crystal  symmetry  case  theory  remark  result
hydroxylated α-cristobalite SiO₂(101) (4.9 OH/nm², single silanols)  -  etch step (*O)3SiF + HF(g) + MeOH(g) → (*O)2SiF2 + *OH + CH3OH(g) (HF breaking the Si-O back bond, with MeOH as the proton's relay), simulation cell of 1.63 nm²  rev-vdW-DF2//r2SCAN+rVV10  not checked against measurements  total adsorption energy of the two co-adsorbed reactants (negative for exothermic adsorption) -1.43 eV; reaction energy ΔEr (free reactants → free products) 0.23 eV; ΔE_rxn (separated reactants → separated products, best site found) -0.36 eV; reaction energy from separated reactants to adsorbed products -0.36 eV
Os  P63/mmc  free-standing 0.63 nm diameter [2-1-10] nanowire, 6 atoms per repeat  r2SCAN  this method missed its lab check on elements' work functions  WF 4.80 eV